Simulation summary

| compound | space group | case | method | remark | result |
|---|---|---|---|---|---|
| amorphous HfSiO4 | - | reaction Hf-O + H2 → Hf-H + H-O of one molecule with one Hf-O bond, at one 2.1 Å bond picked for a low transition state, with the attacked Hf bonded to 5 O, and the leaving O to 3 Hf at angles of 97° and 108° to the bond | rev-vdW-DF2 on r2SCAN+rVV10 geometries | barely checked against measurements; a learned potential made the glass; probably about 0.2 eV too low, to judge by coupled cluster on molecules; the search is unsure in glasses with a metal; the attacked bond doesn't fully break | saddle-point energy (isolated molecule + pristine glass taken as zero) 1.00 eV; barrier to reaction from the molecule's energetically most favourable state beside the bond 1.00 eV |
| gamma-TiAl | P4/mmm | - | DFT (r2SCAN) | not checked against measurements | ballistic-limit conductance per cross-sectional area, current crossing the (001) plane 0.707 ×10¹⁵ S/m²; ballistic-limit conductance per cross-sectional area, current crossing the (100) plane 0.838 ×10¹⁵ S/m²; ballistic-limit conductance per cross-sectional area, current crossing the (110) plane 0.852 ×10¹⁵ S/m²; ballistic-limit conductance per cross-sectional area, current crossing the (101) plane 0.838 ×10¹⁵ S/m²; ballistic-limit conductance per cross-sectional area, current crossing the (111) plane 0.853 ×10¹⁵ S/m²; direction-averaged specific Sharvin conductance 0.827 ×10¹⁵ S/m² |
| amorphous 1:4:1 indium-gallium-zinc oxide | - | O atom (bonded to 1 In and 2 Ga; 3.28 Å from the defect) at an O vacancy holding one H (charge +1; as H on metal; the missing O was bonded to 1 In and 2 Ga; nearest metals Ga at 1.9 Å, In at 2.5 Å, Ga at 2.9 Å, Ga at 2.9 Å and Ga at 3.3 Å) | LAK on r2SCAN geometries | such values missed their lab check; a learned potential made the glass | nuclear quadrupole coupling constant C_Q of ¹⁷O 4.84 MHz |
| amorphous TiO2 with 4.1 OH per 100 Å² of surface | - | reaction Ru(PhEt)(Et-chd) → Ru(PhEt)* + Et-chd (Ru(PhEt)(Et-chd) = (1-ethyl-1,4-cyclohexadiene)(ethylbenzene)ruthenium), 1.46 nm² surface unit cell | optB88-vdW//r2SCAN+rVV10 | r2SCAN+rVV10 missed its lab check on barriers; a higher saddle may lie on the way; a lower path may exist; crowded by its periodic images; its electronic state is in doubt; may be too low, as electrons probably enter the slab's coarsely sampled conduction band; one patch of a glass that a learned potential made | barrier height measured from the adsorbed state 1.16 eV |
| bare RuAl(110) | - | C atom (bonded to 3 H and Si; one of 2 alike) of intact adsorbed SiMe2(NMe2)2, coverage 1.00 per nm² | PBEsol ΔSCF on r2SCAN+rVV10 geometries | not checked against measurements; the hole is probably overscreened in this small cell | ΔBE(C 1s) vs. C bonded to 3 H and Si in Me2Si(NMe2)2(g) after adding Φ of the adsorbate-free surface -0.34 eV |
| heavily doped SiGe (F-43m) with 1.56% substitution of Ge by Tl ([Tl] = 3.7×10²⁰ cm⁻³) | - | long-range-ordered alloy, regularly spaced neutral dopants, constrained to the pristine r2SCAN cell, no SO coupling | DFT (r2SCAN) | not checked against measurements | doping-induced valence band edge shift (aligned at the host cores) 0.132 eV; remaining spectral weight at the top of the valence band 84 %; Tl contribution to the valence band maximum 5.7 %; ΔE_CBM (doped minus undoped, host cores aligned) 0.027 eV; CBM spectral weight 99 %; Tl contribution to the conduction band minimum 0.6 % |
| Cu at the Rh(111)/TaN(0001) coincidence interface with Ta-terminated WC-type TaN | - | A = 1.00 nm² per solute, coincidence lattice of 16:13 surface meshes, azimuthal rotation 13.9°, TaN strained by 1.5% and 1.5% | DFT (r2SCAN) | not checked against measurements; an idealized interface, with no sites tried inside the TaN; the host has moments that may be an artifact; the conductor would break within itself first | free-surface segregation energy of a substitutional solute in bulk rhodium, segregated to the TaN fracture surface (negative if bound) -0.45 eV |
| isolated Cu atom on free-standing monolayer 1H-MoS2 with one Nb-for-Mo substitution | - | - | RPBE on r2SCAN+rVV10 geometries | not checked against measurements | through-plane migration barrier across the sheet from the landing site 5.09 eV |
| Mo(110) (one adatom) | - | reaction Mo* + Hhfac(g) → Mo(hfac)* + 0.5 H2(g) at the added Mo atom (originally bonded to 4 Mo), surface unit cell of 1.75 nm² | RPBE//r2SCAN+rVV10 | not checked against measurements; a state may be metastable | reaction energy of ligand uptake -1.21 eV |
| Ge(110):H (1 H per top Ge) | - | etch step (*Ge)(*GeH)2GeH + HCl(g) → (*Ge)(*GeH)GeHCl + *GeH2 (HCl breaking the Ge-Ge chain bond), 1.36 nm² supercell | r2SCAN+rVV10 | this method missed its lab check on barriers | barrier height ΔE‡ above the adsorbed pre-reaction complex 1.92 eV; transition-state energy minus the sum of the isolated reactant energies 1.76 eV; reverse activation energy 1.36 eV; overall barrier height (largest energy of any state relative to any preceding state) 1.92 eV |
| cubic zinc-blende Ga0.75Sc0.25N with 4.17% of the cations substituted by La | - | σ = 0, single SQS configuration, Ga34Sc12La2N48 | DFT (LDA) | not checked against measurements | relative energy with respect to the wurtzite phase 60.2 meV per formula unit |
| the reaction OOH* → O2* + H* on Rh(111) | - | - | r2SCAN+rVV10//rev-vdW-DF2 | the same calculation in rev-vdW-DF2 missed its lab check; a bond is so stretched that an adsorbate may be little more than its pieces; the barrier may be far too high, as the path may not begin at the reactant's lowest pose; only an estimate, as no saddle converged; the slab's lower magnetic state isn't used | energy barrier for the surface reaction from the adsorbed initial state 0.28 eV |
| amorphous Al2O3 with 7.2 OH per nm² | - | reaction O-H* + MoO2Cl2 → O-MoO2Cl* + HCl at a full inhibitor layer of phenol (bound by phenol + OH* → C6H5O* + H2O; 3.6 per nm²), 1.11 nm² cell, gas at 10 Pa | transition-state theory on optB88-vdW//r2SCAN+rVV10 | not checked against measurements; an unconfirmed saddle; one patch of a glass that a learned potential made; the slab has a lower form; with estimated vibrations | base-10 logarithm of the unimolecular rate constant from the adsorbed state in s⁻¹ at 400 °C 5.1 |
| gaseous ZrCl3(NCO) | - | name: trichloro(isocyanato)zirconium | binary-encounter-Bethe (BEB) theory on Hartree-Fock orbitals with an ωB97M-V threshold | not checked against measurements; Hartree-Fock's electronic state may differ from DFT's | total electron-impact ionization cross section at 100 eV 15.8 Å²; total electron-impact ionization cross section at 200 eV 12.7 Å²; total electron-impact ionization cross section at 500 eV 7.58 Å²; total electron-impact ionization cross section at 1000 eV 4.62 Å² |
| bare Pt(111) | - | one impact of a neutral 6.8 eV Xe atom, incident at 30° from the normal, on a line that passes 1.24 Å from Pt at the top and 1.32 Å from Pt at the top, slab at 0 K, depths below the host's highest atom, negative above it | r2SCAN molecular dynamics | one trajectory, not a mean | kinetic energy carried by the projectile 1.3 fs into the trajectory 6.86 eV; kinetic energy carried by the projectile 24 fs into the trajectory 6.91 eV; kinetic energy carried by the projectile 44.4 fs into the trajectory 6.92 eV; kinetic energy carried by the projectile 64.9 fs into the trajectory 6.56 eV; kinetic energy carried by the projectile 87.6 fs into the trajectory 3.34 eV; kinetic energy carried by the projectile 93 fs into the trajectory 2.61 eV |
| ligand exchange reaction [VF2(H2O)4]⁺ + F⁻ → [VF3(H2O)3] + H2O in water | - | - | PBE0-D3(BJ)/SMD//B3LYP-D4 with no outer waters | the same calculation in ωB97M-V/SMD missed its lab check; the method's mean absolute error on like measurements is 8.8 log units | log10 of the complex formation constant at 25 °C 18.9 |
| body-centered cubic Na | - | crystal structure from r2SCAN | LAK + Boltzmann transport with a constant relaxation time | the same calculation in r2SCAN missed its lab check on Hall coefficients for a constant mean free path | ordinary RH (295 K, B → 0) -2.35 ×10⁻¹⁰ m³/C |
| bare C54-TiSi2(001) | - | surface Si atom (bonded to Si and 4 Ti, and to Hf of the adsorbate; 0.2 Å above the adsorbate-free surface's top heavy atom) beside intact adsorbed HfCp(NMe2)3, coverage 0.64 per nm² | RPBE ΔSCF on r2SCAN+rVV10 geometries | its lab check passed, but had no case like this; the thin slab distorts; the surface is metastable, as it has a lower form; partly dissociated, with a bond stretched by over 18% | Si 2p3/2 XPS peak position on a Fermi-referenced binding-energy scale calibrated with one measured line 99.04 eV; XPS chemical shift of Si 2p3/2 from the substrate component -0.04 eV |
| clean Ru(0001) surface | - | C atom (bonded to H and 2 C) of intact adsorbed pyridine, adsorption density 0.99 nm⁻² | RPBE ΔSCF on r2SCAN+rVV10 geometries | not checked against measurements | core-level C 1s binding-energy shift (relative to C bonded to H and 2 C in gaseous pyridine, 1.39 and 1.39 Å from its heavy neighbours, after adding the adsorbate-free surface's work function) -1.51 eV |
| ZB InP | - | carbon substituting for phosphorus (C_P), charge -1, atom: P with 4 In at 2.55 to 2.61 Å, 4.1 Å from the defect | HSE06 ΔSCF on r2SCAN geometries | such values missed their lab check, which had only other elements; one k-point can split like atoms by about 0.3 eV | P 2p core-level shift relative to the perfect crystal -0.30 eV |
| clean Ir(111) surface | - | Cl atom (bonded to 3 Ir of the surface) of reacted SnCl4 (split into Cl3Sn (on Ir) and Cl (on Ir)), adsorption density 0.98 nm⁻² | PBEsol ΔSCF on r2SCAN+rVV10 geometries | not checked against measurements; other products may be lower | Cl 2p3/2 binding energy shift relative to Cl bonded to Sn in gas-phase SnCl4 (work function of the adsorbate-free surface added) -1.76 eV |
| amorphous InGaZnO4 with a low mass density of 5.24 g cm⁻³ | - | In atom (bonded to 5 O at 2.06 to 2.25 Å), pristine, quenched model 5 | LAK on r2SCAN geometries | such values missed their lab check, which had only other elements; a learned potential made the glass | ¹¹⁵In C_Q -165 MHz |
| gas-phase reaction ZnCl(Me-amd) → Zn(Me-amd) + Cl | - | Me-amd: N,N'-dimethylacetamidinato | ωB97M-V//PBE0-D3(BJ) | - | BDE at 298 K 457.5 kJ/mol; Gibbs free energy of reaction at 298 K and 1 bar 417 kJ/mol; Gibbs free energy of reaction at 500 K and 1 bar 389 kJ/mol; Gibbs free energy of reaction at 700 K and 1 bar 360 kJ/mol |
| the gas-phase ion-pair formation e⁻ + BH2(iPr) → BH2⁻ + iPr⁺ + e⁻ | - | - | CCSD(T)//ωB97X-D3(BJ) | not checked against measurements; a ground state's spin is unsure | thermochemical threshold at 0 K 11.33 eV |
| amorphous InGaO_x (In/Ga = 2/1) | - | O atom (neighbours Ga at 1.86 Å (which has 4 O), Ga at 1.91 Å (5 O), In at 2.32 Å (6 O); 2.77 Å from the defect) at an O vacancy (charge +1; the missing O was bonded to 2 In and 2 Ga; nearest metals Ga at 1.8 Å, Ga at 1.9 Å, In at 2.6 Å, In at 2.9 Å and Ga at 3.4 Å) | LAK on r2SCAN geometries | a learned potential made the glass; this form is never the stable one in HSE06 | s-orbital spin population in the atom's PAW sphere 0.004 electrons; l = 1 projected spin population in the atom's PAW augmentation sphere 0.054 electrons |
| MoO_ad → Mo_ad + O_ad on MoSi2(10-11) (hexagonal, Si termination) | - | - | optB88-vdW//rev-vdW-DF2 | this method puts whole depositions too far uphill | reaction energy E_rxn, non-interacting separate adsorbates 0.48 eV |
| the gas-phase ion-pair formation e⁻ + RuF2(CO)4 → RuF(CO)4⁺ + F⁻ + e⁻ | - | - | ωB97M-V//ωB97X-D3(BJ) | not checked against measurements | thermochemical threshold at 0 K 8.11 eV |
| CH3N(CH3)CH2CHN(CH3)CH3 adsorbed on Si-terminated CoSi2(111) | - | - | rev-vdW-DF2 | - | nearest-neighbour N_ads–Si_surf distance 1.96 Å; nearest-neighbour C_ads–Co_surf distance 2.11 Å; largest C-N bond length inside the adsorbate 1.54 Å; adsorbate C–C bond length 1.52 Å |
| monoclinic (P21/c) ZrO2 with Ce on 12.5% of the cation sites, with the dopants clustered on neighbouring sites | - | stress-free, Zr28Ce4O64 cell | DFT (r2SCAN) | not checked against measurements | energy referenced to the polar Pca21 structure -24.6 meV per formula unit |
| SiH3SiH2SiH2* → SiH3SiH2* + SiH2* on the Si-terminated ZrSi2(021) surface (c < a < b) | - | - | harmonic transition-state theory on optB88-vdW//rev-vdW-DF2 | the same calculation in rev-vdW-DF2 missed its lab check on barriers | 200 °C forward rate constant, log10(k/s⁻¹) 5.6; 300 °C forward rate constant, log10(k/s⁻¹) 6.9; 400 °C forward rate constant, log10(k/s⁻¹) 7.8; common logarithm of the rate constant of the back reaction in s⁻¹ per site, at 300 °C and unit coverages 3.4 |
| atomic krypton (one atom) on free-standing perfect graphene | - | - | transition-state theory on RPBE-D3(0) on r2SCAN+rVV10 geometries | not checked against measurements; bonds of the sheet break open; rough, by a factor of ten or more; no tunnelling | common logarithm of the passage rate in s⁻¹ through one opening from gas at 1 bar and 25 °C -306.6; common logarithm of the passage rate in s⁻¹ through one opening from gas at 1 bar and 400 °C -132.7 |
| gas-phase reaction SnI → Sn + I | - | - | a collision-limit estimate on PBE0-D3(BJ) | not checked against measurements; spin-orbit coupling is treated only roughly | upper bound on log10(k∞/s⁻¹) at 200 °C -14.7; upper bound on log10(k∞/s⁻¹) at 300 °C -9.8; upper bound on log10(k∞/s⁻¹) at 400 °C -6.3 |